First-principles data

Crystal & System & Functional & Remark & Transition level above valence band of amorphous Al2O3 (+1/0) [eV] \\
\hline
V_O near the a-Al$_{2}$O$_{3}$/a-SiO$_{2}$ interface & 1.2 angstroms inside the Al$_{2}$O$_{3}$ (amorphous) from interface 1 & r2SCAN & one site in one model; a metastable level in HSE06; the same calculation in HSE06 missed its lab check & 2.63 \\